Computed values

[HSE06 hybrid DFT] RhSbSe in P213: computed smallest direct gap = 1.54 eV
[HSE06 hybrid DFT] GaCu2BSe4 in I-4, no. 82: computed smallest direct gap = 2.11 eV
[HSE06 hybrid DFT] Na3RuH7 in P42/mnm: computed smallest direct gap = 4.00 eV, density ρ = 2.48 g/cm^3, E_hull (compound itself excluded from the hull) = -69 meV per atom
[HSE06 hybrid DFT] Zn4CdSe4S in R3m, no. 160: computed smallest direct gap = 2.33 eV, computed energy gap including spin-orbit interaction = 2.20 eV